Crystal	Case	Functional	Remark	Result
gaseous Co(CO)(NO)(thf)	name: carbonyl(nitrosyl)(tetrahydrofuran)cobalt	binary-encounter-Bethe (BEB) theory on G0W0 levels//ωB97X-D3(BJ)	not checked against measurements; spin-contaminated	maximum total EI cross section 23.1 Å²; electron ionization (EI) cross-section peak energy 89 eV
gaseous AlH2(NCO)	name: dihydrido(isocyanato)aluminium	binary-encounter-Bethe (BEB) theory on G0W0 levels//ωB97X-D3(BJ)	this method missed its lab check	maximum total EI cross section 8.22 Å²
gaseous AsMe2(tBu)	name: (tert-butyl)dimethylarsine	binary-encounter-Bethe (BEB) theory on G0W0 levels//ωB97X-D3(BJ)	this method missed its lab check	maximum total EI cross section 22.9 Å²
gaseous AlF(NH2)	name: amidofluoroaluminium	binary-encounter-Bethe (BEB) theory on Hartree-Fock orbitals with an ωB97M-V threshold	this method missed its lab check	maximum total EI cross section 6.18 Å²